Simulation summary

When VCo2Sn (Fm-3m) is measured, a = 5.98 Å (L2_1). VCo2Sn (Fm-3m) was studied in DFT-PBE, where its crystal density equals 8.762 g cm⁻³, its average nearest-neighbor distance equals 2.606 angstrom, its unit-cell parameter a equals 6.018 angstrom and its average distance from the Sn site to its 8 nearest neighbors equals 2.606 angstrom. Within DFT-PBE, AlScSi2O7 (C2) (biaxially strained by +1.5% in the (100) plane) is found to have a distance from aluminum to the furthest atom in its first coordination sphere of 2.030 angstrom and a lattice strain Δd/d_0 of the (100) planes of -1.247 %.